Formula & Space group & Theory & Remark & Magnetic moment per atom [μ_B/atom] \\
\hline
titania-B & - & r2SCAN & - & 0.00 \\
Sc$_2$CrZrGe$_4$Se$_{12}$ & C2 & r2SCAN+rVV10 & the magnetic order is undecided & 0.00 \\
aluminium oxychloride & Pmmn & r2SCAN+rVV10 & - & 0.00 \\
Ti$_5$CN$_3$ & R-3m & r2SCAN & the magnetic order is undecided & 0.04 \\
Sr$_{14}$Ni$_7$O$_{27}$ & Immm & r2SCAN & the magnetic order is undecided & 0.07 \\
Sc$_9$Bi$_5$O$_5$ & P-1 & r2SCAN+rVV10 & - & 0.00 \\
powellite (calcium molybdate) & - & r2SCAN+rVV10 & - & 0.00 \\
Zn$_9$Mn$_9$N$_{17}$ & P3m1 & r2SCAN & - & 0.57 \\
NaSc₃Ga₄Hf₂N₁₀ & R3m, No. 160 & r2SCAN & - & 0.00 \\
Sr$_7$ZnIr$_{16}$O$_{48}$ & P31m & r2SCAN & the magnetic order is undecided & 0.03 \\
Ba$_2$PtGeBN & Imm2 & r2SCAN+rVV10 & - & 0.00 \\
Mg6Zn7SnTe7Se7 & R3 & HSEsol & - & 0.00 \\
TcPt$_3$ & Pm-3m & r2SCAN & the magnetic order is undecided & 0.83 \\
Cd$_2$SbI & I-42d & r2SCAN+rVV10 & - & 0.00 \\
LiGaSe2 & Pna21 & r2SCAN & - & 0.00 \\
Ru$_3$OsSi$_4$ & Im-3m & r2SCAN & - & 0.00 \\
BaSr3Ti4O12 & Im-3m & HSE06 & - & 0.00 \\
Ta18W12TlIn5 & Pmm2 & r2SCAN & - & 0.00 \\
Bi$_{12}$HfO$_{20}$ & I23 & r2SCAN & - & 0.00 \\
Mg$_4$CoV$_3$P$_{16}$O$_{48}$ & P1 & r2SCAN+U & the magnetic order is undecided & 0.08 \\
NbMn$_6$RuAs$_2$ & P4mm & r2SCAN & the magnetic order is undecided & 0.06 \\
Sr3Ga3Ge2SbO14 & P321 & r2SCAN & - & 0.00 \\
YMg$_5$ & P2$_1$/m & r2SCAN & - & 0.00 \\
Ca$_2$Hg$_3$CdO$_6$ & P6$_3$/mcm & r2SCAN & - & 0.00 \\